{"formula": "tetragonal perovskite PbTiO3", "case": "(001) plane strained biaxially by -0.8%", "measured": "unstrained PbTiO3 (P4mm): static permittivity 190 (298 K)", "xc": "GGA-PBEsol", "static dielectric constant": 54.5}
{"formula": "Ba2ZnMoO6", "sg": "Fm-3m", "xc": "r²SCAN", "lowest optical phonon at the zone centre (negative if imaginary) [cm⁻¹]": 119.8}
{"formula": "CoNi6Cu", "sg": "P4/mmm", "case": "uniaxially strained by +0.8% along [001]", "xc": "MACE-MPA-0 (machine-learned potential)", "volume [Å³ per atom]": 11.1}
{"formula": "Na3TaNb2O9", "sg": "Amm2", "xc": "DFT-LDA", "computed smallest direct gap [eV]": 2.511}
{"formula": "WMoN2", "sg": "P-3m1", "case": "(11-20) plane strained biaxially by +2%", "xc": "r²SCAN", "volume [Å³ per atom]": 10.3}
{"formula": "Mn3Co2Ni", "sg": "P4/mmm", "xc": "GGA-PBE", "formation energy [eV per atom]": -0.04}
{"formula": "HfZr2O6", "sg": "I4/mmm", "case": "6 GPa", "xc": "GGA-PBE", "change in volume [%]": -2.348}
{"formula": "AgCuVF6", "sg": "P42nm", "xc": "r²SCAN", "magnetic moment [μB per atom]": 0.11}